* TiSi2O6 in non-crystalline form, one NH3 molecule, at one cell's bottleneck, in a ring of 3 Ti, 3 Si and 6 O atoms, centred 1.84 Å from the nearest atom of the undisturbed glass, closest contact H to O 2.00 Å: transition-state theory on r2SCAN+rVV10 (remark: not checked against measurements; a learned potential made the glass; may hold only below about 10^-7 Pa; uncertain by an order of magnitude or more; a real film may be far more permeable) log10 of the permeability in mol/(m s Pa) (that cell's, dilute gas, 25 °C) -23.1
* CaMgSi2O6 in non-crystalline form, one H2 molecule: transition-state theory on PBE0-D3(BJ) on r2SCAN+rVV10 geometries (remark: not checked against measurements; a learned potential made the glass; uncertain by an order of magnitude or more; a real film may be far more permeable; in some cells a lower path may be missing, or one of the path's saddles is unconfirmed, so the barrier may be too low) log10 of the permeability in mol/(m s Pa) (dilute gas, 25 °C, median over 5 cells) -30.1, log10 of the permeability in mol/(m s Pa) (dilute gas, 200 °C, median over 5 cells) -24.1, log10 of the permeability in mol/(m s Pa) (dilute gas, 400 °C, median over 5 cells) -21.0, log10 of the permeability in mol/(m s Pa) (dilute gas, 900 °C, median over 5 cells) -17.9
* Y2Si2O7 in non-crystalline form, one H2O molecule: transition-state theory on r2SCAN+rVV10 (remark: not checked against measurements; a learned potential made the glass; for the intact gas, which may also react with the glass; uncertain by an order of magnitude or more; a real film may be far more permeable; in some cells the gas reacts beyond the saddle, or a lower path may be missing, or what the saddle joins is unconfirmed, or the barrier is only a lower bound for its path, or one of the path's saddles is unconfirmed, so the barrier may be too low, or the top is approximate, as no saddle converged) log10 of the permeability in mol/(m s Pa) (dilute gas, 200 °C, median over 5 cells) -30.1, log10 of the permeability in mol/(m s Pa) (dilute gas, 400 °C, median over 5 cells) -26.0, log10 of the permeability in mol/(m s Pa) (dilute gas, 900 °C, median over 5 cells) -21.6
* amorphous SnO2, one triplet O2 molecule, at one cell's bottleneck, in a ring of 6 Sn and 6 O atoms, centred 1.28 Å from the nearest atom of the undisturbed glass, closest contact O to O 2.15 Å: transition-state theory on r2SCAN+rVV10 (remark: not checked against measurements; a learned potential made the glass; bonds of the glass change; the search can miss sites where the gas takes an electron or reacts; a lower path may be missing; the top is approximate, as no saddle converged; uncertain by an order of magnitude or more; a real film may be far more permeable) log10 of the permeability in mol/(m s Pa) (that cell's, dilute gas, 25 °C) -86.4, log10 of the permeability in mol/(m s Pa) (that cell's, dilute gas, 200 °C) -60.4, log10 of the permeability in mol/(m s Pa) (that cell's, dilute gas, 400 °C) -47.1